Simulation summary

1. MgCN$_{2}$ [R-3m], Na-for-Mg substitution (NaMg), 1 in every 16 substituted: rev-vdW-DF2 (remark: doubtful) net spin moment of the cell 0.498 μB, largest spin moment on one atom 0.016 μB
2. MgLaNiAl, (110) film, thickness ≈ 8 Å, indices referred to the ordered cell, Ga substituted for the outermost Al: WC work function 3.61 eV
3. Hf$_{3}$IrAl$_{3}$Si$_{2}$(10-10) [P-62m], 5.7 Å thick: HSE06 (remark: doubtful: it includes the strain energy of another functional's geometry) surface energy 1.59 J/m2
4. V$_{4}$MoIr$_{5}$(110) [P4/mmm], 3.9 Å thick: HSE06 work function 4.70 eV
5. In$_{2}$Al$_{4}$N$_{5}$As [P3m1], Pb-for-In substitution (PbIn) (site 2 of 2), 1 in every 8 substituted: HSE12 theoretical gap between filled and empty levels 0.000 eV
6. RhAl3 [P63/mmc], (11-20) surface, 8.5 Å film: PET-OMAD-S (machine-learned potential) surface energy 1.30 J/m2
7. TaRu$_{2}$RhAl$_{2}$ [P4mm], neutral Ru vacancy (VRu) (site 3 of 4), 48 atoms/cell: r²SCAN mean outward shift of the defect site's first shell of neighbours 0.010 Å, largest shift of a host atom 0.082 Å
8. RhCo2Al4 [R-3m]: r²SCAN volume 13.3 Å³/atom
9. BaPdIn [P-62m]: HSE06 (remark: doubtful: it includes the strain energy of another functional's geometry) formation energy -0.68 eV/atom
10. BaTiH$_{4}$ [R-3m]: PBEsol formation energy -0.29 eV/atom
11. InSe2, sheet: LDA electron affinity 5.15 eV
12. Sc$_{4}$SnBiN$_{2}$ [P-6m2]: r²SCAN theoretical band gap 0.00 eV